DFT results

1. Tl2Ga2Se3Te (R3m, rhombohedral), (0001) in-plane biaxial strain of +2.4%, no out-of-plane cell relaxation: rVV10 calculated direct gap Eg,dir 0.248 eV
2. MgZn5S6 (P3m1): DD-PBE0+SOC calculated direct gap Eg,dir 3.737 eV